Calculated properties

At the ωB97M-V/C-PCM//B3LYP-D4 level, the attack of HF(aq) that breaks the Si–N bond of Si(NH$_{2}$)$_{2}$(OH)-NHSiH$_{3}$ (a cluster representing silicon nitride) (1 M etchant, 2 more waters treated explicitly, associative channel) (remark: this method missed its lab check; probably overstates the barrier, as another protonated group would leave first; a deeper minimum may come first, from which it would be higher; ωB97M-V's Si-N barriers are far below those from measured etch rates) shows a maximum Gibbs energy rise from the reactants or any minimum to a later transition state at 25 °C of 59.2 kJ mol⁻¹ and a decadic logarithm of the Eyring–Polanyi rate per bond in s⁻¹ at 25 °C with etchant at 1 mol dm⁻³ of 2.4. According to r2SCAN+rVV10, a Si dangling bond (backed by three Si, a centre of the Pb family) near the interface of SiO$_{2}$ on (001) silicon (model 3) (0.9 Å into the Si from interface 1, total charge 0, reaction: Si-H + NH3 → Si-NH2 + H2) (remark: one path at one site in one model; not checked against measurements) has a barrier for the forward reaction of 1.33 eV, a reverse barrier of 1.14 eV and a reaction energy of 0.19 eV. At the HSE06 level, the ($\mathrm{Ca_{Al}}$–$\mathrm{F_{O}}$) defect complex in alpha-Al$_{2}$O$_{3}$ (charge +2, spin 1, about C1 symmetry, nucleus: Al with 6 O at 1.80 to 2.15 Å, 2.15 Å from the atom with the most spin) (remark: the isotropic part lacks core polarization) shows a principal ²⁷Al hyperfine coupling of smallest magnitude of -11.7 MHz, an intermediate-magnitude principal value of the ²⁷Al hyperfine tensor of -12.4 MHz and an aluminum-27 A-tensor principal value with the largest magnitude of -12.7 MHz. At the DD-r2SCAN level, Sb on Ga's site in zinc-blende GaAs [F-43m] (net spin 0 μB at charge +2 and 1 μB at charge +1) (remark: such barriers missed their lab check, and real ones can be far lower) shows a nonradiative electron capture barrier in the Marcus approximation, charge state +2 before capture of 0.28 eV, a classical hole capture barrier at charge +1 from the configuration coordinate diagram of 0.43 eV and a Marcus hole-capture barrier, q = +1 of 0.38 eV. At the HSE06 level, $\mathrm{Ca_{Y}}$ in rhombohedral YOF (remark: this charge state isn't settled) shows a Ca–F nearest-neighbour bond length for charge +3 of 2.16 angstrom and an off-center displacement of Ca (charge state +3) of 0.60 angstrom. According to r²SCAN, $\mathrm{O_{i}}$ migration in cubic WN [No. 221] (resting state: O_N + kicked-out N) (remark: not checked against measurements; the lowest interstitial has a host atom off its site, which may take a high barrier to reach; in the undisturbed crystal it would dissolve less, bind to vacancies much more strongly and perhaps move faster; the barrier for three-dimensional diffusion is at rougher settings; one hop wasn't confirmed by a DFT saddle, so a barrier may be higher; a lower path may have been missed; reaching this path from the most stable site may cost more) has an E$_{m}$ (3D diffusion, without ZPE) of 5.87 eV and a 3D migration energy barrier E$_{m}$ with zero-point correction of 5.87 eV. At the LAK on r2SCAN geometries level, an O atom (bonded to 1 In and 3 Zn at 1.97 to 2.18 Å) in amorphous oxide of In and Zn in the atomic ratio 1:3 (quenched, defect-free, sample ID 7) (remark: such values missed their lab check; a learned potential made the glass) shows a ¹⁷O quadrupole coupling C_Q (eQV_zz/h) of 3.37 MHz. At the r2SCAN+rVV10 on rev-vdW-DF2 geometries level, an ordered monolayer of the phosphonic acid C12H27O3P (R-PO(OH)2 → RPO3H* + H*, R = dodecyl, H* on a surface anion) on bare hexagonal La2O3(0001) (4.99 molecules per nm², 2 per cell) (remark: not checked against measurements; protons moved, so the layer isn't quite the equation's product; includes a rearrangement of the surface) shows a ΔE$_{rxn}$ per molecule (vs uncoated surface + gas, negative if favourable) of -3.65 eV. According to HSE06, the ($\mathrm{C_{N}}$–$\mathrm{C_{N}}$) defect complex in 2H-AlN (charge -1, spin 1/2, about Cs symmetry, nucleus: C with 4 Al at 1.91 to 1.96 Å, part of the defect, 2.99 Å from the atom with the most spin) has an isotropic ¹³C hyperfine coupling constant of 44.3 MHz, an axial component b of the carbon-13 hyperfine tensor (A∥ = a + 2b) of 34.1 MHz, a site spin magnetisation (Voronoi-cell integration) of 0.360 electrons, a s contribution to the site's PAW-sphere spin magnetisation of 0.013 electrons and a p-orbital spin population in the atom's PAW sphere of 0.195 electrons. According to r2SCAN+rVV10, a C atom (bonded to O and 2 C; one of 3 alike) of intact adsorbed Ir(acac)3 on bare Ir(111) surface (areal coverage of 0.63 per square nanometer) has a bond length d(C-O) of 1.28 angstrom, a minimum C–C bond length of 1.39 angstrom, a longest C–C bond length of 1.50 angstrom and a z − z(top heavy atom of the adsorbate-free surface) of 5.5 angstrom. According to HSE06, an As vacancy near the interface of HfO2 on In-terminated InAs(001) (1.9 Å into the InAs from interface 1, the upper cation-terminated (001) face of InAs against HfO2, at a site bonded to 4 In) (remark: one site in one model; this method missed its lab check) has an isotropic 115In hyperfine splitting constant of the atom bearing the most spin density, in the -2 charge state of 2896.2 MHz. According to HISS, V_Al near the Al$_{2}$O$_{3}$/Al$_{0.25}$Ga$_{0.75}$N(0001) interface (depth 4.1 Å in Al$_{0.25}$Ga$_{0.75}$N, interface 2 = N-polar (000$\bar{1}$) Al$_{0.25}$Ga$_{0.75}$N meeting Al$_{2}$O$_{3}$, 4 N nearest neighbours) (remark: one site in one model; the defect moves or rebonds away from this site; not converged with the cell's size; the same calculation in HSE06 missed its lab check) has an effective correlation energy U for defect charge q = +3 of 0.56 eV. At the RPBE//r2SCAN+rVV10 level, the reaction H2(g) + Cl* → H* + HCl(g) (exchange with a surface group; the molecule's H atom bonds to the surface group's Cl atom, and the rest of the molecule stays on the surface) at a surface Ga atom on otherwise clean GaP(001)-2×4 with mixed dimers (a neighbouring P bears H, 2.36 nm² cell) (remark: not checked against measurements) shows a reactant adsorption energy (negative if bound) of 0.01 eV, an E$_{rxn}$ (non-interacting reactants to non-interacting products) of 0.96 eV, a net energy change for adsorption plus surface reaction, starting from separated reactants and excluding product desorption of 0.92 eV and an energy change on desorption of the product molecule (adsorbed → gas) of 0.05 eV. At the PBE0-D3(BJ)//ωB97X-D3(BJ) level, the gas-phase dissociative electron attachment e⁻ + RhCp(NCMe) → RhCp⁻ + MeCN (NCMe: acetonitrile) (remark: not checked against measurements) shows a thermochemical threshold at 0 K of 0.96 eV. According to r2SCAN with a full core hole, an O atom (neighbours Ga at 1.81 Å (which has 4 O), Zn at 1.89 Å (4 O), Ga at 1.90 Å (3 O); 2.96 Å from the defect) at an O vacancy (charge 0; the missing O was bonded to 1 Ga and 2 Zn; nearest metals Ga at 1.5 Å, Zn at 1.8 Å, Zn at 2.1 Å, Ga at 2.8 Å and Ga at 3.3 Å) in amorphous oxide of Ga and Zn in the atomic ratio 1:1 (remark: such values missed their lab check; a learned potential made the glass) has an O K-edge onset energy relative to that of the same atom in the defect-free cell of -0.71 eV and a defect-induced shift of the same atom's O K-edge absorption centroid of -0.01 eV. According to optB88-vdW//rev-vdW-DF2, Ta(N(CH3)2)2 adsorbed on Al-terminated Al3Ta(110) precovered with 17.2 Al per nm² (slab area 1.4 × 10⁻¹⁴ cm² per cell) (remark: the same calculation in rev-vdW-DF2 missed its lab check on clean surfaces) has a reaction energy to form it from solid tantalum and gaseous CH$_{4}$, NH$_{3}$ and H$_{2}$ of 2.71 eV and a change in adsorption energy relative to the clean surface (positive = weaker binding) of 0.20 eV. According to HISS, an As dangling bond backed by one As atom, one Ga atom and one In atom near the Al$_{2}$O$_{3}$ interface with the As-terminated (001) face of In$_{0.5}$Ga$_{0.5}$As (1.4 Å into the In0.5Ga0.5As from interface 2, the lower As-terminated (001) face of In0.5Ga0.5As against Al2O3, total charge 0, reaction: among the atoms of As-Cl + H2O, a step that breaks As-Cl, Al-O, Al-O and O-H and forms As-O, O-H, O-Al, Al-Cl and Al-O) (remark: one path at one site in one model; an end point may not be fully relaxed; not checked against measurements) has an E$_{FS}$ relative to isolated neutral passivated site + H$_{2}$O(g) of 0.82 eV. According to ωB97X-D3(BJ), gaseous Nb(CH3)2Cl2I has a permanent electric dipole moment (μ) of 0.89 D. At the r²SCAN level, the ($\mathrm{Mg_{In}}$–$\mathrm{O_{P}}$) defect complex in zinc-blende InP (energetically preferred configuration in each charge state) shows an algebraically smallest eigenvalue of P$_{ij}$, the elastic dipole tensor, in the 0 charge state (positive if the crystal expands) of -11.5 eV, a median of the three elastic dipole tensor eigenvalues for the defect with charge 0 (positive when the crystal tends to expand) of -11.5 eV and a highest principal component of the elastic dipole tensor, P$_{max}$ (charge state 0, positive for expansion of the host) of -11.2 eV. At the r²SCAN level, $\mathrm{Pt_{Zr}}$ in baddeleyite (ZrO$_{2}$) (spin-polarized, total moment 1 μB at charge state -1 and 0 μB at charge state -2, not the lowest-energy structure but a metastable one at charge state -1) (remark: one charge is never the lowest (negative U); the host also self-traps holes; such energies were too low in their lab check) shows an E$_{em}$ for hole capture at q = -2 (vertical, if radiative) of 0.75 eV and a vertical photoionisation energy for hole release from charge state -1 of 2.62 eV. At the DD-r2SCAN level, the ($\mathrm{Bi_{Si}}$–$\mathrm{N_{i}}$) defect complex in diamond cubic Si (energetically preferred configuration in each charge state) shows a trap level E$_{t}$ − E$_{v}$ (+/2+) of 0.08 eV, a dε(+2/+1)/dP, referenced to the VBM of -1 meV/GPa and a pressure coefficient of the depth of the (+2/+1) charge transition level below the conduction band edge of -16 meV/GPa. According to r²SCAN, Zr solute at the hcp Ru Σ7 (0001) twist grain boundary (solute concentration at the boundary of 1 atom/1.33 nm²) (remark: not checked against measurements) has a solute segregation energy at the fracture surface, lowest-energy site of both surfaces, relative to a substitutional site in bulk Ru (negative means attraction to the surface) of -1.49 eV. According to r2SCAN with semicore states, an In atom (bonded to 5 O at 2.08 to 2.28 Å) in amorphous InGaZnO_x (In/Ga/Zn molar ratio 3/2/1) (quenched, defect-free, sample ID 3) (remark: such values missed their lab check, which had only other elements; a learned potential made the glass; the sign means little, as η is near 1) has an indium-115 quadrupolar coupling C_Q of 112 MHz. At the r2SCAN+rVV10//rev-vdW-DF2 level, HfNF$_{3}$ on the mixed hafnium/nitrogen-terminated HfN (100) surface (remark: the same calculation in rev-vdW-DF2 missed its lab check) shows a reaction energy to form it from solid hafnium and gaseous HF, NH$_{3}$ and H$_{2}$ of -9.25 eV.